First-principles data

m-HfO2, substitutional niobium impurity at the hafnium site complexed with a substitutional silicon impurity at the hafnium site, total magnetic moment 1 μB for q = +2 and 0 μB for q = +1 by HISS + one-dimensional multiphonon theory with HSE06 coupling (remark: the same atoms are lower as another defect; the host also self-traps holes; such values missed their lab check badly, and real capture can be far faster) → direct multiphonon hole capture cross-section at 300 K, charge state +1 3e-18 cm²